Calculated properties

LaRuIrB$_2$ [I$\bar{4}$m2], manganese-on-ruthenium substitution ($\mathrm{Mn_{Ru}}$), 11.1% Mn by HSE06 → D(E) averaged from about 0.4 eV below to about 0.4 eV above E$_F$ 0.244 states/eV per atom
Tl$_3$Cu$_3$Ta$_2$S$_8$ [P1], selenium-on-sulfur substitution ($\mathrm{Se_{S}}$) (site 1 of 4), 1 in 16 by HSEsol → calculated largest energy gap near the Fermi level 2.781 eV, calculated HOMO-LUMO energy gap ΔE$_{HL}$ 2.781 eV
ordered Al$_{0.75}$Ga$_{0.25}$P$_{0.75}$Sb$_{0.25}$ [Amm2] by SevenNet-0 (machine-learned potential) → formation enthalpy -0.5 eV/atom
NbWSi$_3$C$_5$ [P3m1], tantalum-on-niobium substitution ($\mathrm{Ta_{Nb}}$), 1 in 4 by r²SCAN → D(E) averaged from about 0.4 eV below to about 0.4 eV above E$_F$ 0.278 states/eV per atom